Computed values

Ca4SmO(BO3)3 (space group Cm)
functional: r2SCAN
conduction-band polaron mass: 1.5 m₀

tetragonal BaS₃ (space group P4̄2₁m, tetragonal)
functional: r2SCAN+rVV10 and r2SCAN
conduction-band polaron mass: 1.0 m₀

monoclinic Y₂Mo₄O₁₅ (space group P2₁/c, monoclinic)
functional: r2SCAN
conduction-band polaron mass: 14 m₀

barium chlorapatite (Ba₅(PO₄)₃Cl)
functional: r2SCAN
conduction-band polaron mass: 1.8 m₀

monoclinic K₂C₄O₂S₂·2H₂O (space group P2₁/c, monoclinic)
functional: r2SCAN+rVV10 and r2SCAN
conduction-band polaron mass: 1.8 m₀

fergusonite LuNbO4 (space group C2/c)
functional: r2SCAN
conduction-band polaron mass: 6.6 m₀

trigonal Zn₄V₂O₉ (space group P3̄c1, trigonal)
functional: r2SCAN
conduction-band polaron mass: 2.7 m₀

scheelite-type YVO₄
functional: r2SCAN
conduction-band polaron mass: 15 m₀

ScMo2O7F (space group P2/c)
functional: r2SCAN
conduction-band polaron mass: 4.1 m₀
valence-band Fröhlich constant: 4.11
binding energy E_pol of a hole polaron: 330 meV

orthorhombic HoSeF (space group Pnma, orthorhombic)
functional: r2SCAN
conduction-band polaron mass: 4.9 m₀

monoclinic V₂WO₈ (space group Cm, monoclinic)
functional: r2SCAN
conduction-band polaron mass: 4.5 m₀

monoclinic CaLaMgTaO₆ (space group Pc, monoclinic)
functional: r2SCAN
conduction-band polaron mass: 8.3 m₀